At the ωB97M-V/SMD//B3LYP-D4 level, aqueous Si-O scission with H3PO4 as the etching species (Si(OH)3-OSiH3 cluster for SiO2) (3 added explicit waters, c(etchant) = 1 mol/L, along the associative path) (remark: this method missed its lab check) shows an electronic energy of the reactant complex relative to the isolated reactants of -53.8 kJ/mol.